{"compound": "2H delafossite copper aluminum oxide (10-10) surface", "system": "film 7.4 angstroms in thickness", "method": "HSE06", "average nearest-neighbor distance [Å]": 1.849, "height difference between the highest and lowest nuclei in the film [Å]": 6.743, "minimum distance between any two atoms [Å]": 1.809}
{"compound": "NaLi2CrO4 (100) surface", "space_group": "I-42m", "system": "film 10.0 angstroms in thickness", "method": "r²SCAN", "average nearest-neighbor distance [Å]": 1.841, "height difference between the highest and lowest nuclei in the film [Å]": 9.234, "minimum distance between any two atoms [Å]": 1.656}
{"compound": "ordered W0.5Mo0.5 (100) surface", "space_group": "P4/nmm", "system": "film 8.9 angstroms in thickness", "method": "r²SCAN", "average nearest-neighbor distance [Å]": 2.660, "height difference between the highest and lowest nuclei in the film [Å]": 6.594, "minimum distance between any two atoms [Å]": 2.650}
{"compound": "Ca4Sb2N (100) surface", "space_group": "I4/mmm", "system": "film 7.1 angstroms in thickness", "method": "r²SCAN", "average nearest-neighbor distance [Å]": 2.641, "height difference between the highest and lowest nuclei in the film [Å]": 4.840, "minimum distance between any two atoms [Å]": 2.369}
{"compound": "CuTa2O6 (copper(II) tantalate)", "space_group": "P-1", "system": "(001)-oriented surface, film 11.9 angstroms in thickness", "method": "HSE06", "remark": "not the ground state", "average nearest-neighbor distance [Å]": 1.857, "height difference between the highest and lowest nuclei in the film [Å]": 11.73, "minimum distance between any two atoms [Å]": 1.775}
{"compound": "GaSBr", "space_group": "Pmn21", "system": "sheet, 3 layers", "method": "r2SCAN+D3(BJ)", "average nearest-neighbor distance [Å]": 2.284, "thickness excluding van der Waals radii [Å]": 21.66, "avg. interlayer spacing [Å]": 7.925}
{"compound": "Zr2ZnIn", "system": "(100) film, about 11 Å thick ({110} on the underlying tetragonal axes), with Ga for the outermost In", "method": "PBEsol", "average nearest-neighbor distance [Å]": 2.904, "thickness excluding van der Waals radii [Å]": 8.543, "distance from a substituent to the closest unsubstituted atom of the slab [Å]": 2.888}
{"compound": "CdHg2SeTe2", "space_group": "Imm2", "system": "(100) surface, 9.0 Å film", "method": "r²SCAN", "average nearest-neighbor distance [Å]": 2.707, "height difference between the highest and lowest nuclei in the film [Å]": 7.421, "minimum distance between any two atoms [Å]": 2.592}
{"compound": "V3Ru2 (110) surface", "space_group": "P4/mmm", "system": "film 6.3 angstroms in thickness", "method": "r²SCAN", "average nearest-neighbor distance [Å]": 2.526, "height difference between the highest and lowest nuclei in the film [Å]": 4.380, "minimum distance between any two atoms [Å]": 2.467}
{"compound": "La5RuTe4 (001) surface", "space_group": "I4/m", "system": "film 9.6 angstroms in thickness", "method": "r²SCAN", "average nearest-neighbor distance [Å]": 2.967, "height difference between the highest and lowest nuclei in the film [Å]": 6.691, "minimum distance between any two atoms [Å]": 2.627}
{"compound": "Y2OS2 (001) surface", "space_group": "P21/c", "system": "film 6.7 angstroms in thickness", "method": "HSE06", "average nearest-neighbor distance [Å]": 2.358, "height difference between the highest and lowest nuclei in the film [Å]": 6.215, "minimum distance between any two atoms [Å]": 2.126}
{"compound": "RbGeF2Cl", "space_group": "P21/m", "system": "(010) surface, 15.0 Å film", "method": "HSE06", "average nearest-neighbor distance [Å]": 2.139, "height difference between the highest and lowest nuclei in the film [Å]": 15.11, "minimum distance between any two atoms [Å]": 1.808}
{"compound": "Ca3FeN3 (110) surface", "space_group": "Cmcm", "system": "film 12.8 angstroms in thickness", "method": "r²SCAN", "average nearest-neighbor distance [Å]": 2.015, "height difference between the highest and lowest nuclei in the film [Å]": 11.62, "minimum distance between any two atoms [Å]": 1.679}
{"compound": "LaAgOSe", "space_group": "P4/nmm", "system": "(100) surface, 6.1 Å film", "method": "HSE06", "average nearest-neighbor distance [Å]": 2.462, "height difference between the highest and lowest nuclei in the film [Å]": 4.330, "minimum distance between any two atoms [Å]": 2.225}
{"compound": "TiMo", "space_group": "Pmmn", "system": "(010) surface, 6.7 Å film", "method": "r²SCAN", "average nearest-neighbor distance [Å]": 2.615, "height difference between the highest and lowest nuclei in the film [Å]": 4.455, "minimum distance between any two atoms [Å]": 2.544}
{"compound": "ScInZnSe3 (100) surface", "space_group": "P21/m", "system": "film 14.6 angstroms in thickness", "method": "r²SCAN", "average nearest-neighbor distance [Å]": 2.606, "height difference between the highest and lowest nuclei in the film [Å]": 13.76, "minimum distance between any two atoms [Å]": 2.373}